Calculations on the reaction Al(iPr-amd)(CH3)* → Al(iPr-amd)* + CH3* on Al-terminated Ni2Al3(10-11) (iPr-amd: N,N'-diisopropylacetamidinate) with harmonic transition-state theory on RPBE//rev-vdW-DF2 (remark: a much lower path may exist) yield a log10 kf(200 °C) in s⁻¹ of 10.8, a log10 kf(300 °C) in s⁻¹ of 11.4, a log10 kf(400 °C) in s⁻¹ of 11.9 and a 300 °C reverse rate constant per site at unit coverages, log10(k/s⁻¹) of 13.1.